Simulation summary

At the r2SCAN+D3(BJ) level, $\mathrm{Sr_{Cs}}$ in tetragonal Cs$_{2}$VCl$_{4}$Br$_{2}$ in I4/mmm (1/8 substitution) shows a density of states N(E) averaged over approximately E$_{F}$ ± 0.4 eV of 0.223 states/eV per atom, a near-E$_{F}$ spin polarization of 99.81 %, a total spin moment per cell of 5 Bohr magnetons and a max. atomic spin moment m$_{s}$ of 1.425 Bohr magnetons.

According to SOGGA, $\mathrm{Ir_{Ag}}$ in orthorhombic AgAlO$_{2}$ (1/8 substitution) (remark: doubtful: it includes the strain energy of another functional's geometry) has a substitutional energy of 2.74 eV.

At the EV93 level, rhombohedral CsCaI$_{3}$ in R-3c (remark: doubtful) shows an orientationally averaged effective hole mass (harmonic average) of 1.767 mₑ.

According to r2SCAN+D4, a neutral C interstitial in Ag12Zn3Al in P4/mmm (32-atom cell) has a density of states N(E) averaged over approximately E$_{F}$ ± 0.4 eV of 0.260 states/eV per atom.

According to HISS, a (110) film of Ta3W (about 9 Å thick, with V for the outermost W) has a density of states N(E) averaged over approximately E$_{F}$ ± 0.2 eV of 0.809 states/eV per atom.

According to PET-MAD-S 1.6 (machine-learned potential), $\mathrm{Li_{Zn}}$ in hexagonal MgAgZn in P-6m2 (1/12 substitution) has a substitutional energy of -0.03 eV.

At the r2SCAN level, the (110) surface of PuSb2 in Cmce (8.6 Å film) shows a magnetization M of 1.77 μB/atom.

According to vdW-DF3-opt1, orthorhombic Tl$_{3}$AgAl$_{2}$F$_{10}$ in Pmm2 (remark: doubtful) has an electron effective mass of 4.13 mₑ.

According to PBEsol, $\mathrm{Vac_{Ti}}^{×}$ (site 1 of 3) in hexagonal Ti$_{7}$Co$_{3}$ in P6$_{3}$mc (simulation box of 40 atoms) has a density of states N(E) averaged over approximately E$_{F}$ ± 0.4 eV of 1.256 states/eV per atom.

At the PBEsol level, the orthorhombic CoNiGeSi(110) surface in Pmm2 (thickness t = 4.4 Å) shows an E$_{vac}$ − E$_{F}$ of 4.90 eV.

At the MS2 level, an isolated sheet of SrS$_{2}$O$_{6}$ shows an electron affinity of 1.97 eV.

According to HSE06, $\mathrm{Ta_{Zr}}$ in tetragonal Hf$_{3}$Zr$_{2}$CN$_{4}$ in I4/mmm (1/10 substitution) has a substitutional energy of 1.60 eV.

According to evGW0@r2SCAN, orthorhombic ordered In$_{0.25}$Al$_{0.75}$P in Pmm2 has a calculated bandgap of 2.31 eV.

At the HSE06 level, W substituting for Ta in TaZn3 in P4/mmm (1 in 8) shows a substitutional energy of 1.09 eV.

At the HSE06+D3(BJ) level, $\mathrm{Vac_{Mo}}^{×}$ (site 4 of 4) in rhombohedral ordered MoS$_{1.5}$Se$_{0.5}$ in R3m (36-atom cell, μ$_{i}$ = μ$_{i}$(pure element)) (remark: doubtful: it includes the strain energy of another functional's geometry) shows a ΔE$_{f}$ of 6.88 eV.

According to HSE06, HfNbNiSi2 in C2/m has a density of states N(E) averaged over approximately E$_{F}$ ± 0.4 eV of 0.367 states/eV per atom.

At the HSE06 level, the (110) surface of GaAl4N5 in I4/m (18.3 Å film) shows a mean distance to the closest neighbouring atom of 1.963 Å, an extent of the slab's atomic coordinates along the surface normal of 17.51 Å and a shortest interatomic distance of 1.821 Å.

According to rVV10, $\mathrm{Vac_{Sc}}^{×}$ in monoclinic ScTaO$_{4}$ in P2/m (24-atom cell, μ$_{i}$ = μ$_{i}$(pure element)) has a ΔE$_{f}$ of 12.98 eV.

At the HSE12s level, $\mathrm{W_{Nb}}$ in rhombohedral Mg$_{4}$ZrNb$_{3}$N$_{8}$ in R-3m (1/6 substitution) shows a density of states N(E) averaged over approximately E$_{F}$ ± 0.4 eV of 0.224 states/eV per atom.

According to r2SCAN, Ga substituting for In in Pd7In in Fm-3m (1 in 4) has a unit cell dimension a of 7.873 Å, a mean dopant–neighbour distance over the 12 closest atoms of 2.741 Å and an atomic volume change ΔΩ/Ω$_{0}$ of -1.073 %.

According to PET-OMAD-S (machine-learned potential), $\mathrm{Bi_{Te}}$ (site 2 of 4) in monoclinic Ge$_{7}$SSe$_{2}$Te$_{4}$ in Cm (1/12 substitution) (remark: doubtful: it relaxed to a cell whose proportions differ from the given one's by over 8%) has a substitutional energy of 0.87 eV.

At the optB86b-vdW level, h-WO$_{3}$ in P6$_{3}$/mcm (remark: doubtful: it includes the strain energy of another functional's geometry) shows an enthalpy of formation of -2.22 eV/atom. When WO3 (P21/c) is measured, the formation enthalpy is -836.8 kJ/mol (298 K, summed from stepwise oxidation enthalpies).

According to r2SCAN+rVV10, the tetragonal Ta$_{2}$TiO$_{6}$(001) surface in P4$_{2}$/mnm (thickness t = 8.9 Å) has an ionization potential of 4.39 eV.

At the HSE12s level, a (10-10) surface slab of Y$_{6}$GaAs$_{2}$ (roughly 14 angstroms thick, using the ordered phase's crystallographic axes, outermost yttrium atoms replaced by lutetium) shows a calculated bandgap of 0.00 eV.